DFT results

At the CCSD(T)//ωB97X-D3(BJ) level, the electron-induced fragmentation of a free Ti(SH) molecule into a singly charged titanium cation, neutral SH and 2 outgoing electrons (remark: not checked against measurements) shows a thermochemical threshold at 0 K of 10.08 eV.
According to r2SCAN-D4//ωB97X-D3(BJ), the reaction HSCH2CH2SH(g) + e⁻ → CH2CH2SH(g) + SH⁺(g) + 2e⁻ (parent molecule: 1,2-ethanedithiol) (remark: not checked against measurements) has a thermochemical threshold at 0 K of 13.25 eV.
At the ωB97M-V//ωB97X-D3(BJ) level, the gas-phase dissociative ionization e⁻ + GaMe2(CH2tBu) → GaMe(CH2tBu) + CH3⁺ + 2 e⁻ (remark: not checked against measurements) shows a thermochemical threshold at 0 K of 12.96 eV.
According to B2GP-PLYP-D3(BJ)//ωB97X-D3(BJ), the gas-phase dissociative electron attachment e⁻ + Si(vinyl)F → SiF + C2H3⁻ (remark: not checked against measurements) has a thermochemical threshold at 0 K of 3.04 eV.
At the ωB97M-V//ωB97X-D3(BJ) level, the gas-phase dissociative ionization e⁻ + RuCpH(CO) → RuH(CO) + Cp⁺ + 2 e⁻ (remark: not checked against measurements) shows a thermochemical threshold at 0 K of 12.07 eV.
According to PBE0-D3(BJ)//ωB97X-D3(BJ), the gas-phase dissociative ionization e⁻ + GeH3(NHMe) → GeH3 + NHMe⁺ (rearranged) + 2 e⁻ (remark: not checked against measurements) has a thermochemical threshold at 0 K of 9.22 eV.
According to ωB97M-V//ωB97X-D3(BJ), the gas-phase dissociative electron attachment e⁻ + GeCl2(NMe3) → GeCl2⁻ + NMe3 (remark: not checked against measurements) has a thermochemical threshold at 0 K of -0.28 eV.
At the B2GP-PLYP-D3(BJ)//ωB97X-D3(BJ) level, the gas-phase ion-pair formation e⁻ + CNMe → CN⁻ + CH3⁺ + e⁻ (parent molecule: methyl isocyanide) (remark: not checked against measurements) shows a thermochemical threshold at 0 K of 10.09 eV.
According to ωB97M-V//ωB97X-D3(BJ), the gas-phase dissociative ionization e⁻ + nPrSH → nPr⁺ (rearranged) + SH + 2 e⁻ (parent molecule: 1-propanethiol) (remark: not checked against measurements) has a thermochemical threshold at 0 K of 10.24 eV.
At the ωB97M-V//ωB97X-D3(BJ) level, the gas-phase dissociative ionization e⁻ + SiBr(OMe)2 → SiBr(OMe) + OCH3⁺ (rearranged) + 2 e⁻ (remark: not checked against measurements) shows a thermochemical threshold at 0 K of 9.85 eV.
At the B2GP-PLYP-D3(BJ)//ωB97X-D3(BJ) level, the MoCl2Br⁺ + Cl + 2e⁻ channel in electron ionization of gaseous MoCl3Br (remark: not checked against measurements) shows a thermochemical threshold at 0 K of 12.24 eV.
At the PBE0-D3(BJ)//ωB97X-D3(BJ) level, formation of a rearranged SnHCl⁺ ion via e⁻ + SnH2Cl → SnHCl⁺ + H + 2e⁻ in the gas phase (remark: not checked against measurements) shows a thermochemical threshold at 0 K of 10.07 eV.